Calculated properties

SrNi2In9 in P6/mmm
functional: DFT-r2SCAN
optical reflectivity R at 450 nm: 67 %
optical reflectivity R at 550 nm: 68 %
optical reflectivity R at 633 nm: 71 %
optical reflectivity R at 650 nm: 71 %

L12 YPd3 in Pm-3m
functional: DFT-r2SCAN
nearest-neighbour Y–Pd distance: 2.90 Å

rhombohedral RbZn2In2F7 in R32
functional: DFT-r2SCAN
electron effective mass m_n* (density of states): 2.9 m_0
conduction band effective density of states N_c at room temperature: 1.2e+20 per cm³
splitting between the lowest and second-lowest conduction bands: 1.61 eV
effective hole mass: 0.73 m_0
valence-band density-of-states effective mass: 0.79 m_0
valence-band effective DOS at room temperature: 1.8e+19 per cm³

monoclinic TlMnCr2O8 in C2/m
functional: DFT-HSE06
calculated band gap: 2.63 eV

InBi in F-43m
functional: DFT-HSE06
calculated band gap: 0.00 eV

monoclinic NaHoP4O12 in P21/c
functional: DFT-HSE06
remark: 4f levels left out
calculated E_g^dir: 7.70 eV

cubic La4CoIn12 in Im-3m
functional: DFT-r2SCAN
ΔH_f: -0.53 eV/atom

orthorhombic Rb2LiCoO4 in Fddd
functional: r2SCAN+U shifted to the HSE06 gap
calculated optical absorption onset relative to E_g: 0.01 eV
E_onset (direct absorption, α = 10/μm): 2.69 eV
direct-transition absorption coefficient α(589 nm): 0.00 per μm
ideal solar cell efficiency for a 0.5 μm thick absorber with direct absorption only: 13.8 %

orthorhombic La6IrAg5 in Cmmm
functional: DFT-r2SCAN
G: 14.5 GPa
Young's modulus E: 40.2 GPa
Poisson's ratio ν: 0.39
density: 8.08 g/cm³
bulk modulus B: 59.4 GPa
A^U: 0.05

triclinic C9H8ClN9O6 in P-1
functional: r2SCAN+rVV10
nearest-neighbour H–N distance: 1.02 Å
nearest-neighbour C–H distance: 1.08 Å
nearest-neighbour O–N distance: 1.22 Å
nearest-neighbour C–N distance: 1.28 Å
shortest C–C bond length: 1.38 Å
nearest-neighbour H–Cl distance: 2.01 Å

monoclinic Pd2Au2Zn3 in C2/m
functional: DFT-r2SCAN
C11: 171 GPa
C12: 124 GPa
C13: 87.4 GPa
C22: 176 GPa
C23: 124 GPa
C33: 193 GPa

monoclinic Sc2ZrTiN4 in P2/m
functional: DFT-r2SCAN
calculated band gap: 0.00 eV

rhombohedral KNa2Ag3P2 in R-3m
functional: r2SCAN shifted to the HSE06 gap
n_⊥c (λ = 589 nm): 3.83
n (E ∥ c, λ = 589 nm): 3.28

rhombohedral La2Pd15Au2 in R-3m
functional: DFT-r2SCAN
lanthanum 5d density of states at the Fermi energy per eV per lanthanum atom: 0.25
lanthanum 4f density of states at the Fermi energy per eV per lanthanum atom: 0.025
palladium 4d density of states at the Fermi energy per eV per palladium atom: 1.12
gold 5d density of states at the Fermi energy per eV per gold atom: 0.14

orthorhombic Ti4CSb2 in Pbam
functional: DFT-r2SCAN
bare Drude plasma energy: 2.81 eV
minimum principal-axis bare plasma energy ħω_p,min: 2.14 eV
energy of the lowest plasmon mode: 17.93 eV
solar absorptance at zero transmittance: 49 %
light transmittance τ_v of a 10 nm layer: 28 %
bandwidth of hyperbolic dispersion: 0.00 eV

monoclinic Ti2Pt4Cu3 in C2/m
functional: DFT-r2SCAN
plasma frequency ω_p: 3.52 eV
root-mean-square Fermi velocity: 3.77 ×10⁵ m/s
bulk resistivity × electron mean free path: 15.8 ×10⁻¹⁶ Ω m²
lowest plasma frequency ω_p: 2.81 eV
largest intraband plasma frequency: 3.98 eV
ρ_0λ along the best axis: 13.0 ×10⁻¹⁶ Ω m²

tetragonal EuOsIrSi2 in I-4m2
functional: DFT-r2SCAN
V/N: 17.3 A^3/atom

monoclinic Cs3NdHo2Se6 in C2/m
functional: r2SCAN+rVV10
ΔH_f: -2.03 eV/atom

tetragonal Ag2MnInS4 in I-4
functional: DFT-HSE06
calculated band gap: 0.00 eV

monoclinic Pm2Cl3 in C2/m
functional: r2SCAN+rVV10
electron effective mass along b: 0.97 m_0
electron effective mass at 11° from c*: 1.6 m_0
m_e* at 11° from a: 5.4 m_0

gamma-Cu3Sn in Fm-3m
functional: DFT-r2SCAN
DOS at E_F with SOC: 0.21 per eV per atom

orthorhombic TaCuZnGa in Pmmm
functional: DFT-r2SCAN
average QTAIM charge of Ta: 0.93 e
average QTAIM charge of Cu: -0.42 e
average QTAIM charge of Zn: -0.17 e
average QTAIM charge of Ga: -0.35 e

monoclinic Cu6Zn2Si in C2/m
functional: DFT-r2SCAN
bare Drude plasma energy: 7.66 eV
minimum principal-axis bare plasma energy ħω_p,min: 6.78 eV
energy of the lowest plasmon mode: 15.74 eV
Q_LSP (−ε′/ε″) at 633 nm: 1.2
solar absorptance at zero transmittance: 24 %
light transmittance τ_v of a 10 nm layer: 35 %

orthorhombic Ca3YSb2 in Immm
functional: r2SCAN+rVV10
optical reflectivity R at 450 nm: 37 %
optical reflectivity R at 550 nm: 33 %
optical reflectivity R at 633 nm: 31 %
optical reflectivity R at 650 nm: 31 %